Al4 Mn3 O12 Y1 (#204), nickel dopant on a manganese site (Ni_Mn), on 1 of 6 sublattice sites by PBEsol (remark: not the ground state; doubtful: the moment doesn't fit the electron count, so bands are partly filled on this k-mesh) → net spin magnetic moment per cell 20.46 Bohr magnetons, largest atomic spin magnetic moment 3.624 Bohr magnetons
NbCoSi (F-43m), Ni substituting for Co, 1 in 16 by HSE06 (remark: doubtful) → net spin magnetic moment per cell 0.169 Bohr magnetons, largest atomic spin magnetic moment 0.015 Bohr magnetons
Y2VO5 (C2/c), Cr substituting for V, 1 in 4 by PBEsol+U → net spin magnetic moment per cell 5 Bohr magnetons, largest atomic spin magnetic moment 1.890 Bohr magnetons
Co5NiCu2 (Pmm2), Ru substituting for Co (next to 8 Co and 4 Cu), 1 in 20 by PBEsol (remark: doubtful) → net spin magnetic moment per cell 33.48 Bohr magnetons
Ba2La2CoTe2O12 (R-3), neutral Co-on-La antisite, 38-atom cell by r2SCAN → net spin magnetic moment per cell 10 Bohr magnetons, largest atomic spin magnetic moment 2.849 Bohr magnetons
Na3VBr6 (C2), neutral Na vacancy (site 2 of 3), 30-atom cell by r²SCAN+D3(BJ)-ATM → net spin magnetic moment per cell 5 Bohr magnetons, largest atomic spin magnetic moment 1.707 Bohr magnetons
Ge2 Si7 Sn1 (#1), neutral silicon-site vacancy (V_Si) (site 2 of 7), supercell of 30 atoms by PBEsol (remark: doubtful) → net spin magnetic moment per cell 0.109 Bohr magnetons, largest atomic spin magnetic moment 0.009 Bohr magnetons
B1 CrN, titanium dopant on a chromium site (Ti_Cr), on 1 of 16 sublattice sites by HSE06 (remark: not the ground state; doubtful) → net spin magnetic moment per cell 44.17 Bohr magnetons